DFT results

crystal  symmetry  case  functional  remark  result  measured
AlInS3  Cm  -  PBE+D3  doubtful  me* 0.41 m0  -
HfSSe  P3m1  -  LDA  -  cell volume per atom 22.0 Å^3/atom  -
4H-Ge  P63/mmc  (0001) surface, 6.7 Å film, hydrogen-capped  PBE  -  E_vac − E_CBM 4.04 eV  -
Ti2ZrN3  P-3m1  (10-10) surface, 10.6 Å thick film  PBEsol  -  density of states within about 0.2 eV of the Fermi energy 0.487 states/eV per atom  -
WMoTe4  -  Ta substituting for Mo in a sheet, 16.7% Ta  PBEsol  -  workfunction 4.62 eV  -
ordered Si2.5Ge0.5N4  Cc  cerium substituting for silicon (Ce_Si) (site 2 of 5), 1 in every 10 substituted  r2SCAN  -  unit-cell parameter a 7.939 Å; unit-cell parameter b 13.91 Å; unit-cell parameter c 5.723 Å; mean distance between the dopant and its 4 nearest neighbours 2.174 Å; relative variation of the volume per atom 5.107 %  -
FeMn2Ge  Ama2  -  PET-OMat-S (machine-learned potential)  -  compression modulus 127 GPa  -
rock-salt CsCl  Fm-3m  (001) surface, 13.8 Å thick film  HSE06@PBE  -  theoretical energy gap 5.94 eV  bulk CsCl (Pm-3m): band gap = 8.2 eV